First-principles data

1. argutite (GeO2), vanadium incorporated on the Ge sublattice, overall spin moment 1 μB when the defect charge is 0, 2 μB when it is -1: HSE06 generalised configuration coordinate offset ΔQ between the 0 and -1 charge states 0.87 amu^½ Å, largest atom displacement on changing charge state, 0/-1 0.06 angstrom
2. MgZn7Se8 (F-43m), Fe on Zn's site, an ordered alloy, on the 24g site with 4 Se neighbours at a mean 2.46 Å: HSE06 (remark: this method missed its lab check) most positive stable charge state 1 e, lowest thermodynamically stable charge state 0.00 e
3. Ga-Zn-O in the amorphous phase (Ga:Zn at. ratio 2:1), O atom (bonded to 2 Ga and 1 Zn; 2.89 Å from the defect) at an O vacancy (charge 0; the missing O was bonded to 2 Ga and 1 Zn; nearest metals Ga at 1.5 Å, Ga at 1.6 Å, Zn at 2.4 Å, Zn at 3.1 Å and Ga at 3.2 Å): r2SCAN (remark: not checked against measurements; a learned potential made the glass; with the core hole its sign may differ) O 1s binding energy shift in the initial-state approximation, relative to the O mean in the pristine film 0.09 eV, initial-state O 1s core-level binding energy shift relative to the same atom in the defect-free structure -0.23 eV
4. Al vacancy near the interface of Si3N4 on polar Al0.25Ga0.75N surfaces, 3.9 Å into the Al0.25Ga0.75N from interface 2 (N-face (000-1) Al0.25Ga0.75N against Si3N4), site bonded to 4 N: r2SCAN (remark: one site in one model; the same calculation in HSE06 missed its lab check) disproportionation energy U_eff for 2 D^q → D^(q+1) + D^(q−1), q = 0 0.54 eV